Q: What does PBE give for LiMn2S4 (Fd-3m) (-2.25% strain along [110], no Poisson relaxation)?
A: The largest local spin magnetic moment μ_spin is 2.436 μB, the strain energy is 2.684 meV per atom and the axial stress under uniaxial loading (tensile positive) is -2.436 GPa.

Task: estimate the PBE result for ScSb2FeO6 (R3m).
Answer: largest local spin magnetic moment μ_spin 3.893 μB